Calculations on NbTeSe$_4$ in C2/c with LDA (remark: doubtful: it includes the strain energy of another functional's geometry) yield an enthalpy of mixing ΔH$_{mix}$ from the C2/m end members TeSe$_2$ and NbSe$_2$ of 78.37 meV per atom.